Simulation summary

Within r²SCAN, tetragonal LaRhPtAl$_2$ [P4/nmm, tetragonal] is found to have a unscreened plasma energy of free electrons of 3.77 eV, a least unscreened plasma energy over polarisations of 2.85 eV, a lowest plasmon of 13.67 eV, a plasmonic quality −ε1/ε2 at 633 nm of 0.14, a sunlight absorbed by an opaque piece of 41 % and a daylight through a 10 nm film of 28 %.